Compound  Symmetry  Case  Method  Remark  Result
Pb3Zn2S5  Cm  Sb substituting for S (site 3 of 5), 1 in 15  PBEsol  doubtful  net spin magnetisation per cell 0.307 μ_B; maximum spin magnetic moment on a single atom 0.060 μ_B
Al3PAs2  Pm, monoclinic  neutral V_As (site 3 of 4), supercell size: 48 atoms, reference: pure elements  MS1  doubtful: it includes the strain energy of another functional's geometry  formation energy 4.40 eV
KEuPdO3  C2/m, monoclinic  Sr_Eu, on 1 of 6 sublattice sites  PBEsol  -  ΔE_sub 1.30 eV
NaTlS3  Cm, monoclinic  neutral S_Tl, 30 atoms/cell  HSE06  -  calculated maximum gap around the Fermi energy 1.595 eV; calculated gap between the highest occupied and lowest unoccupied levels 0.000 eV
In2SnSe  I-42d  (110) surface, 4.5 Å film  PBEsol  -  ionization potential 4.87 eV
PtAuAg2  C2/m, monoclinic  -  PET-MAD-S 1.6 (machine-learned potential)  -  bulk modulus K 129 GPa
Sn2Si5C4Ge3  P1  neutral Si vacancy (site 2 of 5), 28-atom cell, from the pure elements  LAK  doubtful: it includes the strain energy of another functional's geometry  formation energy -0.15 eV
BaCa2MgSe4  Cmcm, orthorhombic  -  MS1  doubtful: it includes the strain energy of another functional's geometry  enthalpy of formation -1.93 eV/atom
Li2CuAs  P-3m1, trigonal  Cd_Li, on 1 of 36 sublattice sites  LDA  -  electronic DOS in a window of about ±0.4 eV centered on the Fermi energy 0.077 states/eV per atom
AsS  C2/m, monoclinic  neutral F_i, 36 atoms/cell  rVV10  -  maximum displacement of a host atom from its unrelaxed position 0.540 Å
Rb2PdH6  Fm-3m  neutral Rb interstitial, 36-atom cell  r²SCAN+D3(BJ)  doubtful  net spin magnetisation per cell 0.000 μ_B; maximum spin magnetic moment on a single atom 0.000 μ_B
Pt2S3  R-3m, rhombohedral  neutral V_S (site 2 of 3), 30 atoms/cell  r²SCAN+D3(BJ)+SOC  -  electronic DOS in a window of about ±0.4 eV centered on the Fermi energy 0.295 states/eV per atom
Ru2Co2PtAl5  P4mm, tetragonal  neutral V_Co (14-fold site), supercell size: 40 atoms, reference: pure elements  BEEF-vdW  doubtful: it includes the strain energy of another functional's geometry  formation energy 1.35 eV
ordered Sn0.25Ge0.125Si0.625  P3m1, trigonal  Sb_Ge (site 2 of 2), on 1 of 6 sublattice sites  HSE06  doubtful: it includes the strain energy of another functional's geometry  ΔE_sub 0.78 eV
Sr2MgTeO6  C2/m, monoclinic  Cl_O (5-fold site), on 1 of 24 sublattice sites  PBEsol  -  calculated maximum gap around the Fermi energy 1.643 eV; calculated gap between the highest occupied and lowest unoccupied levels 0.000 eV
Y4Ru3Rh  P4/mmm  neutral Ru vacancy (site 1 of 3), 32-atom cell, from the pure elements  SevenNet-l3i5 (machine-learned potential)  -  formation energy 0.45 eV